DFT results

Compound	Space group	System	Functional	Result
K3OBr	P63/mmc	-	vdW-DF-cx	atomic volume 29.3 Å^3/atom
orthorhombic perovskite strontium tin oxide	Pnma, #62	-	DFT (r2SCAN)	bulk modulus 162 GPa
SrInON	P63mc	-	DFT (r2SCAN)	ΔHf -1.42 eV/atom
YCoGa2	Cmcm	compare: mixture	DFT (LDA)	LDA equilibrium volume 16.14 Å^3/atom; E_form calculated within the LDA -0.614 eV/atom